First-principles data

crystal; symmetry; case; method; surface energy [J/m2]
Ba3Au; R-3m; (11-20) surface, 9.2 Å film; r²SCAN+D4+SOC; 0.45